Crystal, Space group, Case, Functional, Remark, Result
amorphous indium gallium zinc oxide with an atomic ratio of In:Ga:Zn = 2:2:1, -, "Ga atom (bonded to 4 O at 1.81 to 1.90 Å) (the lower in coupling of 2 such), sample 3, generated by quenching, no defect introduced", r2SCAN with semicore states, such values missed their lab check; a learned potential made the glass, gallium-71 quadrupolar coupling C_Q 17.7 MHz
the gas-phase reaction BiH2(NEt2) → BiH2 + NEt2, -, -, a collision-limit estimate on ωB97M-V//PBE0-D3(BJ), not checked against measurements, "log10(k∞,max/s⁻¹) at 200 °C 1.8; log10(k∞,max/s⁻¹) at 300 °C 4.7; log10(k∞,max/s⁻¹) at 400 °C 6.7"
amorphous ternary oxide containing indium and gallium in a mole ratio of 1 to 2, -, "O atom (bonded to 1 In and 3 Ga at 1.95 to 2.15 Å), sample 1, generated by quenching, no defect introduced", LAK on r2SCAN geometries, such values missed their lab check; a learned potential made the glass, nuclear quadrupole coupling constant C_Q of ¹⁷O -1.56 MHz
bilayer of α-In2Se3-type In2S3 (fourfold side up) on α-In2Se3-type In2S3 (fourfold side down) in AbBcA AcBbA stacking, -, "anion positions in capital letters, lowest atomic plane first", HSE06-D3(BJ) on r2SCAN+rVV10 geometries, "not checked against measurements; a layer's own planes slip at some shifts, so it may keep its form only by symmetry; sensitive to the layer spacing, which this method didn't relax", relative stacking energy (AbBcA BaCcB set to zero) 140.13 meV per unit cell
uptake of dissolved C2H4O2 by the aqueous [VO2(H2O)4]⁺ cation to form [VO2(C2H4O2)(H2O)3]⁺ with loss of one H2O, -, "ligand, in any protonation state: acetate", r2SCAN-D4/SMD//B3LYP-D4 with no outer waters, "not checked against measurements, and ωB97M-V/SMD's mean absolute error on binding constants is 8.1 log units", log10 equilibrium constant (25 °C) 0.3
bare Mo(110) surface, -, "reaction HfCl4 → HfCl3* + Cl* at a full inhibitor layer of acetylacetone (enol) (bound by Hacac → C5H7O2* + ½ H2; 3.3 per nm²), less one molecule per cell,, 1.54 nm² slab cell, gas phase at 10 Pa", transition-state theory on r2SCAN+rVV10, not checked against measurements; with estimated vibrations, "Arrhenius parameter E_a for the rate constant from the adsorbed state at 250 °C 0.12 eV; log10 of the prefactor of the reaction from the adsorbed state in s⁻¹ at 250 °C 13.1; decadic logarithm of the rate coefficient in s⁻¹ for reaction out of the adsorbed state at 250 °C 11.9; base-10 logarithm of the reverse rate coefficient in s⁻¹ at 250 °C 10.0; log10 of the site-normalized forward reaction rate in s⁻¹ at 250 °C, treating the reaction as irreversible 4.1"
a bilayer of WSSe (Se-W-S from the bottom) on MoSSe (S-Mo-Se from the bottom) sliding from AbA BaB to AbA CbC stacking, -, "sites lettered from the bottom, anions in capitals, strained to a common lattice", optB86b-vdW, not checked against measurements; sensitive to the choice of valence shells, interlayer adhesion energy in AbA BaB stacking 25.47 meV/Å²; interlayer sliding barrier starting from the AbA BaB configuration 30.11 meV per unit cell; sliding barrier per unit area E_b/A from AbA BaB stacking 3.335 meV/Å²; barrier to interlayer slip out of AbA CbC stacking 1.91 meV per unit cell; maximum shear stress along the interlayer sliding path out of AbA BaB 672 MPa
"Zn0.67Mg0.33O:S (wurtzite, 2.08% of anion sites substituted)", -, "fully relaxed, single Zn32Mg16O47S SQS", r2SCAN+rVV10, this method missed its lab check, in-plane optical dielectric constant (perpendicular to c) 3.71; high-frequency relative permittivity ε_∞ along c 3.78
BCl3(ads) → BCl2(ads) + Cl(ads) on the Cu(111) surface, -, -, r2SCAN+rVV10//rev-vdW-DF2, not checked against measurements, reaction energy at infinite separation of the adsorbed species -0.36 eV
bixbyite In2O3, Ia-3, "Ru on In's site, in its lowest form at each charge", r²SCAN, one charge would lose its carrier to a band; not checked against measurements, ε(0/+) − E_v 1.97 eV; pressure coefficient of the energy separation from the VBM up to the (+1/0) level 2 meV/GPa; linear pressure coefficient of E_CBM − ε(+1/0) 31 meV/GPa
SiC, P63mc, "Li interstitial at a 1SSF(4,2) on (0001), 6H stacking, Zhdanov indices ordered towards the Si face, total charge +1 e", r²SCAN, -, "net Bader charge on Li at the most stable site in or next to the fault 0.81 e; d_NN for Li on the lowest-energy site in or beside the fault 1.888 Å; Bader charge of Li far from the fault 0.81 e; distance between Li and its closest neighboring atom, far from the fault 1.889 Å"
reaction RuH(PF3)2(g) + e⁻ → Ru(PF3)2⁺(g) + H(g) + 2e⁻, -, -, B2GP-PLYP-D3(BJ)//ωB97X-D3(BJ), not checked against measurements, thermodynamic threshold (T = 0 K) 10.03 eV
the gas-phase ligand exchange RhH(CO)4 + AlCl3 → RhCl(CO)4 + AlHCl2, -, -, collision-limit rate theory on ωB97M-V//ωB97X-D3(BJ), "not checked against measurements; no saddle was found, and the real rate may be far lower", decadic logarithm of an upper limit on the reaction rate constant in cm³ per molecule per second at 100 °C in the high-pressure limit -28.4; decadic logarithm of an upper limit on the reaction rate constant in cm³ per molecule per second at 200 °C in the high-pressure limit -24.2; decadic logarithm of an upper limit on the reaction rate constant in cm³ per molecule per second at 300 °C in the high-pressure limit -21.5; decadic logarithm of an upper limit on the reaction rate constant in cm³ per molecule per second at 400 °C in the high-pressure limit -19.6
monoclinic HfO2, P21/c, "C on O's site next to Sc on Hf's site, charge +2, at a 3-fold site of O, C1 symmetry, atom: the defect's C, with 2 O, 2 Hf and 1 Sc as neighbours", r²SCAN, -, on-site force constant along the stiffest axis (all other atoms fixed) 34.5 eV/Å²; middle eigenvalue of the on-site force-constant matrix with all other atoms held fixed 22.5 eV/Å²; smallest eigenvalue of the on-site force-constant matrix with all other atoms held fixed 10.5 eV/Å²
the gas-phase dissociation In(SH)2⁺ → In(SH) + SH⁺, -, -, ωB97M-V//ωB97X-D3(BJ), not checked against measurements, E_diss at 0 K 4.65 eV
(110) surface of silicon with every outermost atom terminated by a single hydrogen atom, -, "etch step H2O2(g) → H2O (near the surface, with no covalent bond to it) + O (on the site's own Si and its neighbour Si), with the surface's Si-Si (the named bond) parted (the first reaction of H2O2 near the Si-Si chain bond of (*Si)(*SiH)SiF2; once the site has reacted with 1 HF), cell area 1.25 nm²", transition-state theory on HSE06-D3(BJ)//r2SCAN+rVV10 with a CCSD(T) cluster correction, r2SCAN+rVV10 missed its lab check on barriers; another bond may react more easily, "log10 reaction rate (s⁻¹ per free site, from gas, 1 Torr, 25 °C) -5.5; log10 reaction rate (s⁻¹ per free site, from gas, 1 Torr, 250 °C) -2.4; log10 reaction rate (s⁻¹ per free site, from gas, 1 Torr, 600 °C) -0.6; log₁₀ of the surface reaction rate constant k (s⁻¹) from the adsorbed state at 25 °C 0.5; log₁₀ of the surface reaction rate constant k (s⁻¹) from the adsorbed state at 250 °C 5.2; log₁₀ of the surface reaction rate constant k (s⁻¹) from the adsorbed state at 600 °C 7.7"